Formula  Symmetry  Case  Method  Result
Co (cobalt)  No. 194  Ti_Co at the prismatic ⟨a⟩ edge dislocation, b = 1/3⟨11-20⟩, ξ ∥ [0001], gliding on (1-100), periodic images of the defect 8.2 Å apart along the line  RPBE  distance from Ti to its nearest atom (in the bulk) 2.56 Å; Löwdin charge of Ti (in the bulk) 0.12 e; Hirshfeld moment of Ti (in the bulk) 0.72 μB
GaAs  F-43m  Ti on Ga's site at the Ga core of the 30° Shockley partial, Burgers vector 1/6⟨112⟩, line along ⟨110⟩, glide plane (111), core structure: glide set, with its core atoms paired along the line, one defect per 16.0 Å of line  r2SCAN  distance from Ti to its nearest atom (at the core, charge 0) 2.52 Å; Löwdin charge of Ti (at the core, charge 0) 0.93 e; Hirshfeld moment of Ti (at the core, charge 0) 0.93 μB; distance of its best site from the core's centre (charge 0) 3.2 Å; excess Voronoi volume of its best site in the clean core (charge 0) 5.0 %